r2SCAN predicts that the (213) surface of NaMg4V3O12 (I-42d) has an E_surf of 1.20 J/m^2. r2SCAN+rVV10 predicts that tetragonal SnBaO2S(1 0 2) (#123) has an E_surf of 0.46 J/m^2. r2SCAN predicts that the (110) surface of ZnHfN2 (Pna21) has an E_surf of 1.68 J/m^2. r2SCAN predicts that tetragonal Nd3CaTe4(0 0 1) (#139) has an E_surf of 0.43 J/m^2.